Simulation summary

A V_N center in wurtzite AlN in P63mc, no. 186 (charge +1) was studied in r²SCAN (remark: the vacancy's electrons may be shared out unevenly), where its Bader charge of Al (one atom 1.9 Å from the defect's centre, the lower in value of 2 sorts there) equals 1.81 e, its Bader charge of Al (mean over 2 atoms 1.9 Å from the defect's centre, the higher in value of 2 sorts there) equals 1.98 e, its Bader charge of Al (one atom 2.0 Å from the defect's centre) equals 2.13 e, its Bader charge of N (mean over 11 atoms 3.1 Å from the defect's centre) equals -2.40 e and its Bader charge of Al (one atom 3.1 Å from the defect's centre) equals 2.40 e.
A surface Al atom (bonded to 3 O, and to O of the adsorbate; 0.4 Å above the adsorbate-free surface's top heavy atom) beside reacted hexafluoroacetylacetone (enol) (split into C5HF6O2 (on Al) and H (on O)) on bare α-Al2O3(0001) (coverage 0.73 per nm²) was studied in r2SCAN on r2SCAN+rVV10 geometries (remark: other products may be lower), where its Bader charge of Al (ground state) equals 2.49 e and its Bader charge of Al (with the core hole, counting its charge) equals 2.98 e.